First-principles data

crystal  symmetry  system  theory  remark  result
InGaAs2  -  arsenic recoil atom, CuAu-ordered zinc blende structure, bonded to 2 Ga and 2 In, 144-atom cell at 0 K  r2SCAN molecular dynamics  not checked against measurements  mean E_d for any lasting damage, 6 random directions 12.8 eV; minimum threshold displacement energy E_d,min for any permanent damage, over 10 sampled recoil directions 9.52 eV; mean TDE for producing a Frenkel pair of any atom, not only the struck one, over 6 random directions 12.8 eV; lowest threshold displacement energy for a Frenkel pair, not necessarily of the struck atom, of 10 directions tried 9.52 eV
amorphous gallium-zinc oxide (1:2 Ga:Zn)  -  O atom (bonded to 4 Zn; 3.63 Å from the defect) at interstitial H (charge -1; as a hydroxyl; nearest metals Zn at 2.2 Å, Zn at 2.4 Å, Zn at 2.4 Å, Zn at 2.4 Å and Zn at 2.7 Å)  DFT-r2SCAN  not checked against measurements; a learned potential made the glass; metals trap two of the electrons, and in HSE06 such forms are almost never as stable as charge +1; includes a lasting rearrangement of the glass; without the cell's charged background, about 0.2 eV higher per unit of positive charge; with the core hole its sign may differ  initial-state O 1s core-level shift (CLS) from the mean O binding energy in the defect-free film -0.49 eV; initial-state O 1s core-level binding energy shift relative to the same atom in the defect-free structure -0.41 eV
clean wurtzite ZnO(10-10)  -  ordered monolayer of the carboxylic acid C9H18O2 (R-COOH → RCOO* + H*, R = octyl, H* on a surface anion), 3.98 molecules per square nanometre, with 2 in the computational cell  rev-vdW-DF2  this kind of calculation missed its lab check; such tilts were far too large  average cant angle of the tails, measured from the surface normal 45 deg
dissociation of adsorbed HCOOH into adsorbed COOH and H on Rh(111) with 1.9 preadsorbed Cp ligands per nm²  -  1.57 nm² of surface per periodic cell  harmonic transition-state theory on rev-vdW-DF2  this method missed its lab check on clean surfaces' barriers  log10 of the backward rate constant in site⁻¹ s⁻¹ at 300 °C and unit coverages 2.7
the reactant complex of the gas-phase protolysis WH2Cp2 + CH3C(O)OH → WH(CH3C(O)O)Cp2 + H2  -  singlet  ωB97X-D3(BJ)  -  W–H distance (bond broken in the reaction) 1.71 Å; Mayer bond order of the W–H bond broken in the reaction 0.88; H–O distance (bond broken in the reaction) 0.99 Å; Mayer bond order of the H–O bond broken in the reaction 0.89; separation of the tungsten and oxygen atoms between which the reaction forms a bond 3.70 Å; Mayer bond order of the W–O bond formed in the reaction 0.00
PH3/NiO(100), clean surface  -  molecularly adsorbed at 0.73 per nm²  rev-vdW-DF2//r2SCAN+rVV10  not checked against measurements; no Hubbard U  adsorption energy, defined as E(adsorbate/surface) − E(surface) − E(free adsorbate) -0.88 eV
amorphous InGaZnO4 with 6.9 OH/nm²  -  band of the bend of OH bonded to Ga (one mode per cell) at the reacting site before the step O-SiH2(NHtBu)* + H2O → O-SiH2(OH)* + tBuNH2 (earlier: SiH2(NHtBu)2 binds at O-H and loses NHtBu as tBuNH2), cell covering 1.2 square nanometres  r2SCAN+rVV10  not checked against measurements; one small patch, and a learned potential made the glass  IR band intensity per simulation cell (electric field along the surface normal) 2.3 km/mol
monoclinic HfO2  P21/c  Tc on Hf's site, charge +2, spin 1/2, about C1 symmetry, nucleus: Hf with 7 O at 2.04 to 2.25 Å, 3.42 Å from the atom with the most spin  r2SCAN on HSE06 geometries  hardly checked against measurements for such a metal; the isotropic part lacks core polarization  isotropic component of the ¹⁷⁷Hf hyperfine tensor 20.8 MHz; ¹⁷⁷Hf dipolar HFC A_dip (A∥ = A_iso + 2A_dip) 1.68 MHz
reaction Ir(CH2CHCHCH2)(Cp)* → Ir(CH2CHCCH2)(Cp)* + H* on Ir(211)  -  -  harmonic transition-state theory on r2SCAN+rVV10//rev-vdW-DF2  the same calculation in rev-vdW-DF2 missed its lab check on barriers; the barrier may be too low, as DFT didn't follow the whole path; DFT didn't follow the whole path  log10 of the forward rate constant in s⁻¹ at 200 °C 11.2; log10 of the forward rate constant in s⁻¹ at 300 °C 11.7; log10 of the forward rate constant in s⁻¹ at 400 °C 12.0; log10 of the backward rate constant in site⁻¹ s⁻¹ at 300 °C and unit coverages -1.1
non-polar orthorhombic (Pbcn) Hf0.5Zr0.5O2 with Ba on 6.25% of the cation sites and Ta on 12.5% of the cation sites  -  stress-free, one quasi-random Hf13Zr13Ta4Ba2O64 cell  DFT-PBEsol  not checked against measurements  calculated E_gap (counting any defect levels) 3.68 eV
initially bare 4H-SiC(11-20), after adsorbing 3.7 HCl per nm²  -  removal of one surface atom as SiCl(g), 1.07 nm² cell  HSE06//r2SCAN+rVV10  not checked against measurements; an upper bound  E_rem, lowest value among the sites found, any ligands sourced from the surface 8.96 eV
wurtzite CdSe  P63mc  Re on Cd's site  DD-RSH-CAM  -  highest thermodynamically stable charge state 3 e; lowest stable charge state 0.00 e
corundum (aluminum(III) oxide)  -  zirconium incorporated on the aluminum sublattice next to silicon incorporated on the aluminum sublattice, charge -1, spin 1/2, about C1 symmetry, nucleus: O with 2 Al at 1.73 to 1.74 Å and 1 Zr at 2.10 Å, 2.1 Å from the atom with the most spin  DFT-HSE06  this charge is never the stable one  ¹⁷O HFC principal value A_ii (lowest in magnitude) 3.83 MHz; principal component of A(¹⁷O) with the second-largest magnitude 4.38 MHz; principal component of A(¹⁷O) with the largest absolute value -11.8 MHz; core spin-polarisation contribution to A_iso(¹⁷O) 2.45 MHz
wurtzite gallium mononitride  P63mc, no. 186  interstitial hydrogen atom next to phosphorus incorporated on the nitrogen sublattice, total magnetic moment 1 μB for q = 0 and 0 μB for q = -1, metastable configuration at q = 0  HISS  one charge is never the lowest (negative U); such values missed their lab check  E(q = 0, R_eq of q = -1) − E(q = 0, R_eq of q = 0) 0.76 eV; S_HR in charge state 0, from the geometry of charge state -1 18; 1D effective phonon energy ħΩ, charge 0, 0/-1 CCD 39 meV; E(q = -1, R_eq of q = 0) − E(q = -1, R_eq of q = -1) 1.15 eV; S_HR in charge state -1, from the geometry of charge state 0 22; 1D effective phonon energy ħΩ, charge -1, 0/-1 CCD 49 meV
hafnium zirconate  Pc, no. 7  oxygen interstitial next to an oxygen interstitial, polar orthorhombic phase, Hf and Zr in alternate (001) planes, charge +2, at a 3-fold site of O, C1 symmetry, local vibrational mode: the highest of 3, mainly a stretch of O-O  RPBE at r2SCAN's lattice  its lab check passed, but had no case like this; the structure may be metastable in r2SCAN  harmonic wavenumber for a supercell of 96 lattice sites with single-k-point sampling 916 cm^-1
stibnite diantimony trisulfide  -  zirconium incorporated on the antimony sublattice, Wyckoff 4c, CN = 5 (S), d_avg = 2.70 Å, growth conditions minimizing the formation energy, with μ_Zr − μ_Zr(element) = -4.34 eV and μ_Sb − μ_Sb(element) = 0 eV  r2SCAN+rVV10 with HSE06 band edges  a lower state may be missing; not checked against measurements  charge-state +1 formation energy (E_F at the VB maximum) -0.40 eV; charge-state 0 formation energy (E_F at the VB maximum) 1.13 eV; charge-state -1 formation energy (E_F at the VB maximum) 2.40 eV; formation energy for E_F in the middle of the band gap 0.52 eV
transition state of the gas-phase protolysis NbH3Cp2 + HI → NbH2Cp2I + H2  -  S = 0 pathway  ωB97X-D3(BJ)  -  magnitude of the imaginary vibrational frequency 462 cm^-1; internuclear distance R(Nb–H) of the additional bond between the two reactant fragments 2.67 Å; Nb-H Mayer bond order (extra bond between the reactants) 0.14; sum of Hirshfeld atomic charges Σq over the fragment from reactant 1 0.55 e
gaseous BMe3(PH3)  -  name: trimethyl(phosphine)boron  binary-encounter-Bethe (BEB) theory on G0W0 levels//ωB97X-D3(BJ)  not checked against measurements  electron-impact TICS at 100 eV 16.7 Å²; electron-impact TICS at 200 eV 12.8 Å²; electron-impact TICS at 500 eV 7.26 Å²; electron-impact TICS at 1000 eV 4.34 Å²
C at an interstitial site near the interface between (0001)-oriented 4H-SiC and its Al2O3 overlayer  -  4.4 Å into the 4H-SiC from interface 1, the Si face, (0001), of 4H-SiC against Al2O3, bonded to 1 C + 2 Si at charge +2, bonded to 1 C + 3 Si at charge -2, Fermi level at the VBM of 4H-SiC, against graphite  HISS  one site in one model; not checked against measurements  E_f (q = +2) 3.56 eV; E_f (q = +1) 4.67 eV; E_f (q = 0) 6.49 eV; E_f (q = -1) 9.22 eV; E_f (q = -2) 12.46 eV
rutile germanium(IV) oxide  P42/mnm, no. 136  germanium vacancy next to antimony incorporated on the germanium sublattice, charge -2, spin 1/2, about C1 symmetry, nucleus: O with 2 Ge at 1.77 to 1.78 Å, 2.94 Å from the atom with the most spin  DFT-HSE06  -  ¹⁷O HFC principal value A_ii (lowest in magnitude) -3.59 MHz; principal component of A(¹⁷O) with the second-largest magnitude -3.68 MHz; principal component of A(¹⁷O) with the largest absolute value -12.6 MHz; core spin-polarisation contribution to A_iso(¹⁷O) 2.20 MHz
gaseous PtCl2(CO)2  -  name: dicarbonyldichloroplatinum  binary-encounter-Bethe (BEB) theory on G0W0 levels//ωB97X-D3(BJ)  not checked against measurements  electron-impact ionisation rate coefficient for Maxwellian electrons at kT = 2 eV 4.4e-16 m³/s; electron-impact ionisation rate coefficient for Maxwellian electrons at kT = 3 eV 3.7e-15 m³/s; electron-impact ionisation rate coefficient for Maxwellian electrons at kT = 5 eV 2.4e-14 m³/s; electron-impact ionisation rate coefficient for Maxwellian electrons at kT = 10 eV 1.3e-13 m³/s
loss of one H atom from adsorbed HCOOH to the Mo(321) surface, leaving HCOO* and H*, at a fluorine precoverage of 10.8 atoms per nm²  -  1.11 nm² of surface per periodic cell  harmonic transition-state theory on RPBE//rev-vdW-DF2  the reactant is unbound in this method, so this means little  log10 of the forward rate constant in s⁻¹ at 200 °C 5.7; log10 of the forward rate constant in s⁻¹ at 300 °C 7.0; log10 of the forward rate constant in s⁻¹ at 400 °C 8.0
amorphous indium-gallium oxide (1:5 In:Ga)  -  O atom (bonded to 3 Ga; 2.15 Å from the defect) at an O vacancy (charge +2; the missing O was bonded to 1 In and 2 Ga; nearest metals Ga at 2.4 Å, Ga at 2.6 Å, In at 2.6 Å, In at 3.0 Å and Ga at 3.1 Å)  HSE06 on r2SCAN geometries  such values missed their lab check; a learned potential made the glass; includes a lasting rearrangement of the glass  ¹⁷O quadrupolar coupling constant C_Q 5.88 MHz
product complex of the gas-phase reaction Ru(C2H5)Cp(CO)2 + Si(OH)3(Si(OH)3) → Ru(Si(OH)3)(C2H5)(CO)2 + Si(OH)3(cyclo[CHCHCHCHCH])  -  singlet; second reactant: a molecular model of an oxygen vacancy, which is an Si-Si bond; surface modeled: silica  ωB97X-D3(BJ)  -  separation of the silicon and carbon atoms between which the reaction forms a bond 1.87 Å; Mayer bond order of the Si–C bond formed in the reaction 1.00